DFT results

HSE06@PBE run on In6P5As in C222 finished: computed smallest direct gap = 1.156 eV